| formula | symmetry | system | theory | remark | quadrupole coupling eQVzz/h of ⁹¹Zr [MHz] | field-gradient asymmetry η | net spin on the atom (in its Voronoi cell) [electrons] | net s spin on the atom (in its PAW sphere) [electrons] | net p spin on the atom (in its PAW sphere) [electrons] | net d spin on the atom (in its PAW sphere) [electrons] |
|---|---|---|---|---|---|---|---|---|---|---|
| monoclinic ZrO2 | P2_1/c | N_O–C_O pair, charge 0, spin 1/2, on the O site with 4 Zr at a mean 2.21 Å and the O site with 3 Zr at a mean 2.09 Å, about C1 symmetry, nucleus: Zr with 6 O at 2.08 to 2.21 Å and 1 C at 2.46 Å, 3.04 Å from the atom with the most spin | HSE06 | this charge is never the stable one | -25.4 | 0.40 | 0.073 | 0.013 | 0.005 | 0.038 |